Hf2Zr2CN3 (Pmmm) | DFT-PBEsol | E$_{form}$ -1.70 eV atom⁻¹